Computed values

## the reaction IrF6* → IrF5* + F* on Ir(211) precovered with 7.3 CO per nm², 1.09 nm² cell
RPBE//rev-vdW-DF2 results
remark: the layer has a lower arrangement that the search missed; the barrier may be too high, as the path starts above the reactants' lowest state; the layer rearranges into a higher form than its reference, and a lower one may exist
activation barrier from the adsorbed reactant: 0.91 eV